compound & space group & functional & magnetisation [T] & spin polarisation at Fermi level [%] \\
\hline
AgNiF4 & Cmmm & r²SCAN+U & 0.15 & 100 \\